Simulation summary

Within r²SCAN+rVV10, a CoAl/Hf0.5Zr0.5O2/CoAl capacitor (polar Pca2_1 (001) film, (110) electrodes, short-circuited) (8 cation planes thick, ordered alloy, CsCl-type CoAl strained to fit the film, abrupt single-domain model, polarization counted from cubic fluorite, at the interface that the polarization points away from) (remark: not checked against measurements; the electrode is strained by up to 6.9%) is found to have a number of contacts from film Zr to electrode Al, normalized by interface area of 6.3 per nm², a smallest interatomic separation between film-side Zr and electrode-side Al of 2.94 Å, a mean interfacial bond length between film Zr and electrode Al of 3.15 Å, a number of contacts from film Hf to electrode Al, normalized by interface area of 8.8 per nm², a smallest interatomic separation between film-side Hf and electrode-side Al of 3.10 Å and a mean interfacial bond length between film Hf and electrode Al of 3.28 Å.